DFT (r2SCAN) predicts that Hf3ZrO8 [#1] has an ε∞ of 4.62, a frequency of the lowest Γ-point optical mode of 112 1/cm, a maximum zone-center phonon frequency with LO-TO splitting of 804 1/cm and a mean infrared-active phonon frequency of 304 1/cm. DFT (r2SCAN) predicts that Sr2Si5N8 [Pmn21] has an ε∞ of 4.27, a wavenumber of the softest optical phonon of 50 1/cm, a maximum zone-center phonon frequency with LO-TO splitting of 1182 1/cm and an inverse effective dielectric constant (1/ε∞ − 1/ε_0) of 0.1539. DFT (r2SCAN) gives Mg2Sn2AsP3 [#5] an ε∞ of 8.49, a frequency of the lowest Γ-point optical mode of 83 1/cm, a maximum zone-center phonon frequency with LO-TO splitting of 380 1/cm and a maximum principal static relative permittivity of 11.51. r2SCANh predicts that K2PbO3 [Cmc21] has an ε∞ of 3.26, a frequency of the lowest Γ-point optical mode of 77 1/cm and a maximum zone-center phonon frequency with LO-TO splitting of 634 1/cm. PBEsol+U gives TiV15O24 [#1] an ε∞ of 11.56, a frequency of the lowest Γ-point optical mode of 120 1/cm, a maximum zone-center phonon frequency with LO-TO splitting of 657 1/cm, a frequency of the softest polar mode of 120 1/cm and a birefringence in the static limit of 1.67. DFT (r2SCAN) gives Ca3MoO6 [#14] an ε∞ of 4.40, a frequency of the lowest Γ-point optical mode of 85 1/cm and a maximum zone-center phonon frequency with LO-TO splitting of 780 1/cm. DFT (r2SCAN) predicts that Cu2MgGeSe4 [#31] has an ε∞ of 8.76, a frequency of the lowest Γ-point optical mode of 43 1/cm, a maximum zone-center phonon frequency with LO-TO splitting of 308 1/cm and an inverse effective dielectric constant (1/ε∞ − 1/ε_0) of 0.0206. r2SCANh predicts that strontium indium sulfide [#70] has an ε∞ of 4.87, a frequency of the lowest Γ-point optical mode of 47 1/cm and a maximum zone-center phonon frequency with LO-TO splitting of 369 1/cm. DFT (r2SCAN) predicts that ZrO2 [Pca21] has an ε∞ of 5.04, a frequency of the lowest Γ-point optical mode of 121 1/cm, a maximum zone-center phonon frequency with LO-TO splitting of 792 1/cm and a mean infrared-active phonon frequency of 219 1/cm. Measurements on ZrO2 (phase not stated) find an electronic permittivity of 4.84. r2SCANh predicts that InAlN2 [Pna21] has an ε∞ of 5.21, a frequency of the lowest Γ-point optical mode of 112 1/cm and a maximum zone-center phonon frequency with LO-TO splitting of 814 1/cm. DFT (r2SCAN) gives Sc3Al5O12 [#148] an ε∞ of 3.66, a frequency of the lowest Γ-point optical mode of 152 1/cm, a maximum zone-center phonon frequency with LO-TO splitting of 831 1/cm and a mean infrared-active phonon frequency of 349 1/cm. HSEsol gives Sr2CdO2Cl2 [#12] an ε∞ of 3.23, a frequency of the lowest Γ-point optical mode of 63 1/cm and a maximum zone-center phonon frequency with LO-TO splitting of 656 1/cm. r2SCANh predicts that chalcopyrite CuBSe2 [#122] has an ε∞ of 8.05, a frequency of the lowest Γ-point optical mode of 78 1/cm and a maximum zone-center phonon frequency with LO-TO splitting of 613 1/cm. DFT (r2SCAN) gives stillwellite-type BaBAsO5 an ε∞ of 2.94, a frequency of the lowest Γ-point optical mode of 55 1/cm and a maximum zone-center phonon frequency with LO-TO splitting of 1120 1/cm. DFT (r2SCAN) predicts that Ga4TeSe3 [#186] has an ε∞ of 7.40. HSE06, on the structure from r2SCAN+U predicts that warwickite-type MgFeO(BO3) has an ε∞ of 3.64.